{"compound": "alpha-aluminum oxide", "system": "C substituting for Al neighboring Ge substituting for Al, ground-state configuration in each charge state", "method": "DFT-HSE06", "remark": "not checked against measurements", "lowest principal value of the elastic dipole (positive if it expands the crystal) (charge 0) [eV]": 0.0, "middle principal value of the elastic dipole (positive if it expands the crystal) (charge 0) [eV]": 0.0, "highest principal value of the elastic dipole (positive if it expands the crystal) (charge 0) [eV]": 6.1}
{"compound": "zirconium silicate (ZrSiO4)", "space_group": "I41/amd", "system": "F substituting for O neighboring N substituting for O, ground-state configuration in each charge state", "method": "DFT-r2SCAN", "remark": "the supercell may bias an open shell's anisotropy; not checked against measurements", "lowest principal value of the elastic dipole (positive if it expands the crystal) (charge +1, Fermi level at the valence band top) [eV]": -0.1, "middle principal value of the elastic dipole (positive if it expands the crystal) (charge +1, Fermi level at the valence band top) [eV]": 5.6, "highest principal value of the elastic dipole (positive if it expands the crystal) (charge +1, Fermi level at the valence band top) [eV]": 10.4}
{"compound": "monoclinic zirconium dioxide", "space_group": "P21/c", "system": "Ga substituting for Zr neighboring N substituting for O, ground-state configuration in each charge state", "method": "DD-r2SCAN", "remark": "not checked against measurements", "lowest principal value of the elastic dipole (positive if it expands the crystal) (charge +2, Fermi level at the valence band top) [eV]": -3.2, "middle principal value of the elastic dipole (positive if it expands the crystal) (charge +2, Fermi level at the valence band top) [eV]": 3.1, "highest principal value of the elastic dipole (positive if it expands the crystal) (charge +2, Fermi level at the valence band top) [eV]": 6.3}
{"compound": "BN", "space_group": "F-43m", "system": "Si on B's site next to a vacancy of N, in its lowest form at each charge", "method": "DFT-r2SCAN", "remark": "not checked against measurements", "lowest principal value of the elastic dipole (positive if it expands the crystal) (charge +1, Fermi level at the valence band top) [eV]": -6.7, "middle principal value of the elastic dipole (positive if it expands the crystal) (charge +1, Fermi level at the valence band top) [eV]": 15.1, "highest principal value of the elastic dipole (positive if it expands the crystal) (charge +1, Fermi level at the valence band top) [eV]": 19.5}
{"compound": "cubic scandia", "space_group": "Ia-3", "system": "Sn substituting for Sc neighboring a Sc monovacancy, in the lowest-lying minimum on its diffusion path", "method": "DFT-HSE06", "remark": "a rival form or path lies close; not checked against measurements", "lowest principal value of the elastic dipole (positive if it expands the crystal) (charge -2, Fermi level at the valence band top) [eV]": 6.5, "middle principal value of the elastic dipole (positive if it expands the crystal) (charge -2, Fermi level at the valence band top) [eV]": 6.9, "highest principal value of the elastic dipole (positive if it expands the crystal) (charge -2, Fermi level at the valence band top) [eV]": 15.0}
{"compound": "zinc blende gallium antimonide", "system": "Zn substituting for Ga neighboring a Sb monovacancy, ground-state configuration in each charge state", "method": "DFT-r2SCAN", "remark": "not checked against measurements", "lowest principal value of the elastic dipole (positive if it expands the crystal) (charge +2, Fermi level at the valence band top) [eV]": 7.1, "middle principal value of the elastic dipole (positive if it expands the crystal) (charge +2, Fermi level at the valence band top) [eV]": 9.5, "highest principal value of the elastic dipole (positive if it expands the crystal) (charge +2, Fermi level at the valence band top) [eV]": 9.5}
{"compound": "magnesium oxide (MgO)", "space_group": "Fm-3m", "system": "Al substituting for Mg neighboring N substituting for O, ground-state configuration in each charge state", "method": "DFT-HSE06", "remark": "not checked against measurements", "lowest principal value of the elastic dipole (positive if it expands the crystal) (charge 0) [eV]": -1.5, "middle principal value of the elastic dipole (positive if it expands the crystal) (charge 0) [eV]": -0.9, "highest principal value of the elastic dipole (positive if it expands the crystal) (charge 0) [eV]": -0.9}
{"compound": "HZO (HfZrO4)", "space_group": "Pc", "system": "C substituting for O neighboring Sc substituting for Hf, ordered alloy, ground-state structure in each charge state", "method": "DFT-HSE06", "remark": "not checked against measurements", "lowest principal value of the elastic dipole (positive if it expands the crystal) (charge -1, Fermi level at the valence band top) [eV]": -1.6, "middle principal value of the elastic dipole (positive if it expands the crystal) (charge -1, Fermi level at the valence band top) [eV]": 14.8, "highest principal value of the elastic dipole (positive if it expands the crystal) (charge -1, Fermi level at the valence band top) [eV]": 16.8}
{"compound": "β-Ga2O3", "space_group": "C2/m", "system": "N on O's site next to S on O's site, in its lowest form at each charge", "method": "DFT-HSE06", "remark": "not checked against measurements", "lowest principal value of the elastic dipole (positive if it expands the crystal) (charge -1, Fermi level at the valence band top) [eV]": 13.8, "middle principal value of the elastic dipole (positive if it expands the crystal) (charge -1, Fermi level at the valence band top) [eV]": 14.8, "highest principal value of the elastic dipole (positive if it expands the crystal) (charge -1, Fermi level at the valence band top) [eV]": 20.6}
{"compound": "monoclinic HfO2", "space_group": "P21/c", "system": "Si on Hf's site next to Sn on Hf's site, in its lowest form at each charge", "method": "DFT-r2SCAN", "remark": "the supercell may bias an open shell's anisotropy; not checked against measurements", "lowest principal value of the elastic dipole (positive if it expands the crystal) (charge +1, Fermi level at the valence band top) [eV]": -7.5, "middle principal value of the elastic dipole (positive if it expands the crystal) (charge +1, Fermi level at the valence band top) [eV]": 5.2, "highest principal value of the elastic dipole (positive if it expands the crystal) (charge +1, Fermi level at the valence band top) [eV]": 12.4}
{"compound": "diamond-cubic germanium", "system": "substitutional Al neighboring interstitial F, ground-state configuration in each charge state", "method": "DFT-HSE06", "lowest principal value of the elastic dipole (positive if it expands the crystal) (charge -2, Fermi level at the valence band top) [eV]": 1.3, "middle principal value of the elastic dipole (positive if it expands the crystal) (charge -2, Fermi level at the valence band top) [eV]": 7.0, "highest principal value of the elastic dipole (positive if it expands the crystal) (charge -2, Fermi level at the valence band top) [eV]": 7.0}
{"compound": "4H-silicon carbide", "space_group": "P63mc", "system": "B substituting for Si neighboring Cl substituting for C, ground-state configuration in each charge state", "method": "DFT-HSE06", "remark": "not checked against measurements", "lowest principal value of the elastic dipole (positive if it expands the crystal) (charge 0) [eV]": 2.4, "middle principal value of the elastic dipole (positive if it expands the crystal) (charge 0) [eV]": 7.3, "highest principal value of the elastic dipole (positive if it expands the crystal) (charge 0) [eV]": 13.0}
{"compound": "wurtzite AlN", "space_group": "P63mc", "system": "Mg on Al's site next to Zr on Al's site, in its lowest form at each charge", "method": "HSEsol", "remark": "not checked against measurements", "lowest principal value of the elastic dipole (positive if it expands the crystal) (charge -1, Fermi level at the valence band top) [eV]": 4.4, "middle principal value of the elastic dipole (positive if it expands the crystal) (charge -1, Fermi level at the valence band top) [eV]": 25.9, "highest principal value of the elastic dipole (positive if it expands the crystal) (charge -1, Fermi level at the valence band top) [eV]": 27.5}
{"compound": "zinc blende cadmium telluride", "space_group": "F-43m", "system": "cadmium–tellurium divacancy, ground-state configuration in each charge state", "method": "DFT-HSE06", "remark": "not checked against measurements", "lowest principal value of the elastic dipole (positive if it expands the crystal) (charge +2, Fermi level at the valence band top) [eV]": 4.9, "middle principal value of the elastic dipole (positive if it expands the crystal) (charge +2, Fermi level at the valence band top) [eV]": 6.7, "highest principal value of the elastic dipole (positive if it expands the crystal) (charge +2, Fermi level at the valence band top) [eV]": 9.8}
{"compound": "diamond cubic Si", "space_group": "Fd-3m", "system": "Zn on Si's site next to interstitial H, in its lowest form at each charge", "method": "DD-r2SCAN", "lowest principal value of the elastic dipole (positive if it expands the crystal) (charge 0) [eV]": 0.2, "middle principal value of the elastic dipole (positive if it expands the crystal) (charge 0) [eV]": 8.7, "highest principal value of the elastic dipole (positive if it expands the crystal) (charge 0) [eV]": 9.5}
{"compound": "tetragonal rutile tin dioxide", "system": "vanadium substituting for Sn, ground-state configuration in each charge state", "method": "DD-r2SCAN", "remark": "the supercell may bias an open shell's anisotropy; not checked against measurements", "lowest principal value of the elastic dipole (positive if it expands the crystal) (charge 0) [eV]": -11.1, "middle principal value of the elastic dipole (positive if it expands the crystal) (charge 0) [eV]": -10.2, "highest principal value of the elastic dipole (positive if it expands the crystal) (charge 0) [eV]": -8.8}